Simulation summary

r²SCAN run on RhZrAs (110) surface in F4̄3m, 10.7 Å film finished: avg. NN distance rNN = 2.560 Å, geometric slab thickness excluding atomic radii = 8.671 Å, minimum nearest-neighbour distance = 2.499 Å
MACE-MPA-0 (machine-learned potential) run on AlBN₂ in P4̄m2, Vac(N)⁰ (next to 4 Al), 32-atom cell, from the pure elements finished: E_f = 5.28 eV
r2SCAN+D3(BJ)-ATM+SOC run on BiCa in P4/mmm finished: DOS near EF (about ±0.4 eV) = 0.375 states/eV per atom
HSE run on ordered In₀.₈Ga₀.₂Te in Immm finished: theoretical bandgap = 0.00 eV